Formula; Symmetry; System; Functional; Remark; Result
BaSrZrTiO6; Pmm2; uniaxial strain ε = -0.75% along [001]; MACE-MPA-0 (machine-learned potential); -; atomic volume 14.1 A^3/atom
Fe3Ga3N4Cl4; Imm2; +2.4% biaxial strain parallel to (001); DFT (PBEsol); -; "distance from N to its farthest first-shell neighbor 2.040 Å; strain component in the direction normal to (001) -2.832 %"
CdPTe3; C2/m; uniaxial strain ε = -0.75% along [100]; PBE+D3(BJ); -; atomic volume 29.8 A^3/atom
SnSi3; P-4m2; -; HSE06@PBE; -; theoretical lowest direct band-gap energy E_dir 0.961 eV
CsYGa4H4; P2/m; -; PET-OMat-S (machine-learned potential); -; wavenumber of the lowest-lying optical phonon at the Brillouin zone centre (negative if imaginary) -74.45 cm⁻¹
V2WMoS8; P3m1; -; DFT (PBE); doubtful: it includes the strain energy of another functional's geometry; formation energy from the elements -0.84 eV atom⁻¹
W2Ta2GeSi7; Pm; -; DFT (PBE); -; density of states within about 0.4 eV of the Fermi energy 0.248 states/eV per atom
HfWO5; Pm; +3% biaxial strain parallel to (100); PET-OMat-S (machine-learned potential); doubtful; atomic volume 14.8 A^3/atom
tetragonal Ruddlesden-Popper Sr3Hf2O7; -; under 3 GPa pressure; r2SCAN meta-GGA; -; volume change -1.911 %
CrMnPBi; P3m1; -; PET-OMat-S (machine-learned potential); -; "isotropic shear modulus μ (Hill approximation) 34.03 GPa; Young's modulus E in the Hill approximation 86.49 GPa; single-crystal elastic constant C11 98.50 GPa; single-crystal elastic constant C12 50.87 GPa; single-crystal elastic constant C13 33.84 GPa; single-crystal elastic constant C33 132.7 GPa"
HfZrGe2O8; Pmm2; -; DFT-LDA; -; theoretical lowest direct band-gap energy E_dir 0.897 eV
Pb2SnTiO6; Fm-3m; -; r2SCAN meta-GGA; doubtful: it includes the strain energy of another functional's geometry; formation energy from the elements -2.07 eV atom⁻¹
Zn3SeTe2; P3m1; -; DFT (PBE); without LO-TO splitting; top zone-centre optical mode 205 cm⁻¹
La2Co2O3Se2; I4/mmm; spins alternating (101) planes; DFT (PBEsol); doubtful; "density of states within about 0.2 eV of the Fermi energy 0.630 states/eV per atom; total energy with respect to the ferromagnetically initialised solution -84.10 meV per Co atom"
Pd3Ag3Sn2; Pmm2; -; DFT (PBEsol); -; "density of states within about 0.2 eV of the Fermi energy 0.398 states/eV per atom; isotropic shear modulus μ (Hill approximation) 32.84 GPa; Young's modulus E in the Hill approximation 91.21 GPa; Poisson's ratio (Hill) 0.389; longitudinal acoustic velocity (polycrystalline average) 4.067 km/s; polycrystalline shear wave velocity 1.735 km/s"
CsCl-type MnRh; -; -; DFT (PBE); -; formation energy from the elements -0.18 eV atom⁻¹
PdAu2Sn; P3m1; under 8 GPa pressure; revTPSS; doubtful; average Fermi velocity 7.228 10⁵ m/s
CdMgS2; P3m1; -; DFT (PBEsol); -; atomic volume 23.7 A^3/atom
GeSi2O6; C222; -0.8% biaxial strain parallel to (010); rigid-ion Morse (force field); -; "elastic strain energy 1.098 meV/atom; average in-plane stress (σxx + σyy)/2 (tensile > 0) -1.475 GPa"
MoAl2; I41/amd; +2% biaxial strain parallel to (001); DFT (PBE); -; "density of states within about 0.4 eV of the Fermi energy 0.801 states/eV per atom; elastic strain energy 6.276 meV/atom; average in-plane stress (σxx + σyy)/2 (tensile > 0) 3.380 GPa"
2H-CuGaO2; -; -; DFT (PBEsol); -; "isotropic shear modulus μ (Hill approximation) 62.45 GPa; Young's modulus E in the Hill approximation 166.6 GPa; single-crystal elastic constant C11 243.6 GPa; single-crystal elastic constant C12 87.05 GPa; single-crystal elastic constant C13 108.2 GPa"
InAlAsSb; R3m; keeping the InAlPSb lattice; DFT (PBE); doubtful; density of states within about 0.2 eV of the Fermi energy 0.044 states/eV per atom
HfTaN2; P-6m2; -; DFT (PBEsol); -; formation energy from the elements -1.46 eV atom⁻¹
CdZnSSe; Pmm2; -; r2SCAN meta-GGA; -; reciprocal of the direction-averaged inverse hole effective mass 0.317 m_0